First-principles data

Q: What does r2SCAN meta-GGA give for Ca2CuFeO3S [P4/nmm]?
A: The effective mass of electrons is 13.00 m0.

Task: estimate the r2SCAN+U+rVV10 result for tetragonal MnCs₃Cl₆ [I4/mmm, tetragonal].
Answer: effective mass of electrons 2.30 m0

Task: estimate the r2SCAN+rVV10 result for LiCuPaTe3 [Cmcm].
Answer: effective mass of electrons 7.10 m0

Q: What does r2SCAN+rVV10 give for U(HPO3)2 [P-3m1]?
A: The effective mass of electrons is 11.00 m0.

Task: estimate the r2SCAN meta-GGA result for cubic Bi₁₃O₂₀ [I23, cubic].
Answer: effective mass of electrons 6.80 m0

Task: estimate the r2SCAN+rVV10 result for Se [Cc].
Answer: effective mass of electrons 1.10 m0

Task: estimate the r2SCAN meta-GGA result for orthorhombic NpCuKS₃ [Cmcm, orthorhombic].
Answer: effective mass of electrons 3.80 m0

Task: estimate the r2SCAN meta-GGA result for CaIrO3-type sodium zinc fluoride.
Answer: effective mass of electrons 0.53 m0